First-principles data

| formula | space group | functional | remark | formation energy referenced to the P4/mmm phases of MgSc2In and CdSc2In [meV per atom] |
|---|---|---|---|---|
| MgCd2Sc6In3 | C2/m, No. 12 | PET-MAD-S 1.6 (machine-learned potential) | doubtful: the cell and its end members may not have kept one structure | 1.016 |